Computed values

When the gas-phase reaction MoO2Br2 + SiH3NHSiH3 → MoO2(N(SiH3)2)Br + HBr (second reactant: a molecular model of an imide bridge; surface modeled: silicon nitride) is calculated with transition-state theory with Eckart tunneling on CCSD(T)//ωB97X-D3(BJ) (remark: not checked against measurements; its basis overbinds saddles with such heavy atoms, so the barrier is probably too low), the log10 rate constant (cm3 molecule-1 s-1, 100 °C, high-P limit) is -24.7, the log10 rate constant (cm3 molecule-1 s-1, 200 °C, high-P limit) is -22.7, the log10 rate constant (cm3 molecule-1 s-1, 300 °C, high-P limit) is -21.4 and the log10 rate constant (cm3 molecule-1 s-1, 400 °C, high-P limit) is -20.5.